{"formula": "cubic iron monosilicide (FeSi)", "sg": "Pm-3m", "case": "ε_biax = +2% in the (110) plane, all other strains zero", "xc": "HSE06", "computed band-gap energy [eV]": 0.00, "measured": "unstrained FeSi (P213): band gap = 0.04 eV (approximate value, correlation-induced gap)"}
{"formula": "orthorhombic HfNb5Pd2", "sg": "Immm", "xc": "PBEsol", "near-Fermi-level density of states (DOS, window half-width ≈ 0.4 eV) [states/eV per atom]": 1.008, "G_VRH [GPa]": 51.25, "Young's modulus E in the Hill approximation [GPa]": 140.4, "highest phonon frequency at q = 0 for the cell used in the calculation [cm⁻¹]": 226.7, "polycrystalline Poisson's ratio ν (Hill average)": 0.370, "longitudinal wave velocity of the polycrystalline aggregate [km s⁻¹]": 4.891}